First-principles data

rev-vdW-DF2 predicts that Si₃H₈* scission to SiH₃SiH₂SiH₂* + H* over Ni-terminated δ-phase Ni₂Si (100) (lattice axes b < a < c) carrying 5.7 preadsorbed CO per nm² (supercell area of 1.05 nm²) (remark: this method missed its lab check on clean surfaces' barriers; the layer rearranges into a higher form than its reference, and a lower one may exist; it may split as it lands) has an activation energy from the adsorbed reactant of 0.05 eV.
HSE06 ΔSCF on r²SCAN+rVV10 geometries predicts that an O atom (in ClMoO2; bonded to Mo, and to Si of the surface; one of 2 alike) of reacted MoO2Cl2 (split into ClMoO2 (on Si) and Cl (on Si)) on bare Si(100), with buckled dimers (p(2×2)) (coverage 0.85 per nm²) (remark: not checked against measurements; other products may be lower) has an O 1s binding energy shift relative to O bonded to Mo in gas-phase MoO₂Cl₂ of -2.83 eV.
optB88-vdW on rev-vdW-DF2 geometries predicts that an ordered monolayer of the carboxylic acid C9H18O2 (R-COOH → RCOO* + ½ H2, R = octyl) on bare Cu(110) (5.58 molecules per nm², 1 per cell) (remark: not checked against measurements; a thicker slab binds a little more weakly) has an energy of reaction per attached molecule starting from the unfunctionalised substrate and the gas (negative if downhill) of -2.09 eV.
r²SCAN predicts that the vacancy–phosphorus complex (VGe–PGe) in alpha-quartz GeO₂ in P3₁21, No. 152 (charge -1, C1 symmetry, atom: the defect's O, with 1 O and 1 Ge as neighbours) (remark: further local modes may be missing) has a largest principal self-force constant with all other atoms frozen of 27.6 eV/Å², an on-site IFC (intermediate axis, other atoms fixed) of 17.6 eV/Å² and an on-site force constant along the softest direction (all other atoms fixed) of 1.91 eV/Å².
r²SCAN+rVV10 predicts that single-layer α-In₂Se₃-structured Al₂SSe₂ with atomic planes S/Al/Se/Al/Se from the bottom up (E(AbCaB) − E(polar, fourfold metal below), AbCaB with sixfold metals and centred middle anion in the polar cell) (remark: not checked against measurements) has a ΔE_tot w.r.t. the polar polymorph of 224.30 meV per 5-atom cell.
PBEsol predicts that the (5 1̄ 1) face of Pt in Fm3̄m, No. 225 (unreconstructed (100) vicinal) (remark: not checked against measurements) has a vacuum work function of 5.71 eV.
HSE06 on r²SCAN geometries predicts that an O atom (bonded to 1 In, 1 Ga and 2 Zn; 2.90 Å from the defect) at two interstitial H from a split H2 (charge 0; as one H on metal and a hydroxyl; the metals nearest to either H are Zn at 1.7 Å, Zn at 1.8 Å, Ga at 2.3 Å, Zn at 2.5 Å and In at 2.7 Å) in amorphous indium gallium zinc oxide with an atomic ratio of In:Ga:Zn = 1:3:6 (remark: such values missed their lab check; a learned potential made the glass) has a ¹⁷O C_Q of -2.61 MHz.
PBEsol predicts that argon diffusion along the Σ5 (310)[001] symmetric tilt grain boundary in fcc rhodium (remark: the same calculation in r2SCAN missed its lab check) has a segregation energy referenced to the solute's lowest-energy site in bulk Rh (negative values favor segregation) of -2.00 eV.
transition-state theory on RPBE with r²SCAN+rVV10's prefactor predicts that a single Mn adatom on Ag(111) under 3% of biaxial compression (remark: not checked against measurements; only a scale, as the barrier is under 3 kT) has a k_hop per path along the easiest direction (T = 25 °C) of 4.6e+11 s⁻¹, a k_hop per path along the easiest direction (T = 100 °C) of 5.8e+11 s⁻¹, a k_hop per path along the easiest direction (T = 250 °C) of 7.7e+11 s⁻¹ and a k_hop per path along the easiest direction (T = 400 °C) of 9e+11 s⁻¹.
r²SCAN gives nitrogen-doped InP (F-43m) with a dopant concentration of 6.1×10²⁰ atoms/cm³ (3.12% of the phosphorus replaced) (neutral impurity under periodic boundary conditions, site-symmetry group -43m, cell constrained to the undoped r2SCAN+rVV10 lattice) (remark: not checked against measurements) an avg. NN bond length at the N atom of 2.252 Å, a deviation of the nitrogen position from the ideal site of 0.00 Å and a mean undoped-host bond length at the substitution site of 2.549 Å.
r²SCAN predicts that one oxygen atom introduced into the amorphous Mo₃₆Si₁₈N₄₆ structure (one simulation cell, highest-energy saddle on the lowest-barrier system-spanning path, near neighbours Mo 1.91, 1.98, 2.03, 2.04 Å, without ZPE) (remark: not checked against measurements; the glass itself settled at a saddle, which makes this unsure; for H in metallic glasses such barriers are mostly above the measured ones; a learned potential made the glass) has an overall activation barrier per atom for permeation from triplet O₂ in the gas phase of -0.31 eV.
r²SCAN+rVV10 predicts that the band of the rock of CH3 bonded to N (mixed with the antisymmetric N-C stretch of CH3 bonded to N; the 4th highest in wavenumber of 4 such; one mode per cell) at the reacting site after the step SiMe3(NMe2) → SiMe3* + NMe2* on Mo(110), with half a layer of O in threefold hollows (2×1) (1.1 nm² cell) (remark: the product may have lower forms) has a contribution of the assigned motion to the band of 48 %.